the reaction Ti(NH3)(Cp)* → Ti(Cp)* + NH3* on N/Ti-terminated TiN(100) by rev-vdW-DF2 (remark: the saddle has no imaginary mode on a rigid slab) → Ti-N distance in the transition state (breaking bond) 3.17 Å, net Bader charge on the adsorbate in the transition state 0.43 e, zero-point correction to the forward barrier 0.00 eV
Al3Sc (space group Pm-3m), Mn on Al's site by PBEsol on r2SCAN geometries (remark: not checked against measurements) → solution energy (against bulk Mn and bulk Al) 0.69 eV
AsH<sub>3</sub>/Cu<sub>2</sub>O(111), clean surface, coverage 0.81 per nm², intact by rev-vdW-DF2//r2SCAN+rVV10 (remark: not checked against measurements; distant slab atoms move, so it may depend on the cell's size; the surface is metastable, as it has a lower form) → adsorption energy (negative if bound) -1.17 eV
gas-phase dissociative ionization e⁻ + TeH(tBu) → Te(tBu)⁺ + H + 2 e⁻ by B2GP-PLYP-D3(BJ)//ωB97X-D3(BJ) (remark: not checked against measurements) → thermochemical threshold energy at 0 K 10.54 eV
β-Si3N4 (space group P63/m), Sb on N's site, on the N site with 3 Si neighbours at a mean 1.74 Å, net spin 0 μB at charge +4 and 1 μB at charge +3 by DD-r2SCAN (remark: it has rearranged away from the named sites; an unsure charge correction) → transition level above valence band (+4/+3) 0.45 eV, transition level below conduction band (+4/+3) 6.50 eV
low-density a-InGaZnO<sub>4</sub> (ρ = 4.75 g/cm³), O atom (bonded to 2 Ga and 1 Zn; 2.77 Å from the defect) at an O vacancy holding two H (charge 0; as two H on metals; the missing O was bonded to 2 In and 1 Ga; nearest metals Ga at 1.7 Å, In at 2.0 Å, In at 2.4 Å, Ga at 3.3 Å and Zn at 3.8 Å) by r2SCAN (remark: such values missed their lab check; a learned potential made the glass) → quadrupole coupling C_Q of ¹⁷O 5.58 MHz, field-gradient asymmetry η 0.54
gaseous Li(hfac), hfac: hexafluoroacetylacetonato by PBE0-D3(BJ) → Li-O distance (centre to ligand) 1.794 Å, intrinsic atomic orbital charge on the central Li 0.88 e, Bader charge on the central Li 0.92 e
SiO<sub>2</sub> glass of ordinary density modelled by the bond-switching method, one He atom, at one cell's lowest site, centred 3.07 Å from the nearest atom of the undisturbed glass, closest contact He to O 3.08 Å, at rest by r2SCAN+rVV10 (remark: the glass is a bond-switching model) → harmonic wavenumber of the guest with the glass held still (highest mode) 110 cm-1, harmonic wavenumber of the guest with the glass held still (2nd highest mode) 70 cm-1
molybdenum phosphide (space group P-6m2), isolated [0001] wire in vacuum, 0.76 nm in diameter,, 10 atoms per repeat, as Mo5P5 by RPBE on rescaled r2SCAN geometries (remark: not checked against measurements) → excess energy over the bulk crystal (0 K) 0.820 eV/atom, excess energy per nominal surface area (0 K) 1.71 J/m²
diamond cubic silicon (space group Fd-3m), interstitial K, charge +1, no free-carrier scattering, 1e20 defects/cm³, 300 K, relaxation-time approximation by HSE06 (partly with r2SCAN force constants) + T-matrix and Boltzmann transport (remark: the same calculation in r2SCAN missed its lab check on dopants that give free carriers) → phonon frequency (below which 50% of the heat is carried) 1.5 THz, phonon mean free path (below which 50% of the heat is carried) 2200 nm
a-In-Ga-O (cation ratio In:Ga = 1:2), Ga atom (bonded to 5 O at 1.89 to 2.03 Å), defect-free, quenched sample 1 by HSE06 on r2SCAN geometries (remark: such values missed their lab check; a learned potential made the glass) → quadrupole coupling C_Q of ⁷¹Ga 10.0 MHz
monoclinic HfO2 (space group P21/c), C on O's site, charge +3, spin 1/2, on the O site with 3 Hf at a mean 2.08 Å, about C1 symmetry, nucleus: O with 1 C at 1.38 Å and 2 Hf at 2.20 Å, 1.38 Å from the atom with the most spin by HSE06 → principal ¹⁷O hyperfine value (smallest in size) 5.90 MHz, principal ¹⁷O hyperfine value (middle in size) 7.64 MHz, principal ¹⁷O hyperfine value (largest in size) -50.0 MHz, core-polarization part of the isotropic ¹⁷O hyperfine coupling 14.4 MHz
interstitial H near the interface of amorphous HfO2 on amorphous InGaZnO4, 1.0 Å into the amorphous InGaZnO4 from interface 2, bonded to 1 O at charge +1, bonded to 1 Hf + 1 In at charge -1 by HSE06 (remark: one site in one model; one charge is only metastable; includes a wider rearrangement of the stack; this method missed its lab check) → transition level above valence band of amorphous InGaZnO4 (+1/-1) 3.97 eV, transition level below conduction band of amorphous InGaZnO4 (+1/-1) -1.35 eV, transition level above valence band of amorphous HfO2 (+1/-1) 3.44 eV, transition level below conduction band of amorphous HfO2 (+1/-1) 2.12 eV
dissociation of adsorbed Ta(NH<sub>3</sub>)I<sub>2</sub> to adsorbed TaI<sub>2</sub> and NH<sub>3</sub> on N-terminated ε-TaN(10-11) by optB88-vdW//rev-vdW-DF2 (remark: this method puts whole depositions too far uphill) → reaction energy (each species adsorbed separately) -0.23 eV
LuRuB<sub>4</sub> (space group Pbam), r2SCAN structure, axes c < a < b by r2SCAN → ballistic conductance per area (across the (001) plane) 0.225 ×10¹⁵ S/m², ballistic conductance per area (across the (100) plane) 0.269 ×10¹⁵ S/m², ballistic conductance per area (across the (010) plane) 0.254 ×10¹⁵ S/m², ballistic conductance per area (across the (110) plane) 0.270 ×10¹⁵ S/m², ballistic conductance per area (across the (101) plane) 0.247 ×10¹⁵ S/m², ballistic conductance per area (across the (011) plane) 0.233 ×10¹⁵ S/m²
a-Ga-Zn-O (cation ratio Ga:Zn = 2:1), Zn atom (bonded to 3 O and 1 H; to 4 O without the defect; 1.80 Å from the defect) at interstitial H (charge -1; as H on metal; nearest metals Ga at 1.6 Å, Zn at 1.8 Å, Ga at 2.9 Å, Ga at 3.2 Å and Zn at 3.2 Å) by LAK on r2SCAN geometries (remark: such values missed their lab check; a learned potential made the glass; usually not the lowest form at this charge; includes a lasting rearrangement of the glass; the sign means little, as η is near 1) → quadrupole coupling C_Q of ⁶⁷Zn -24.2 MHz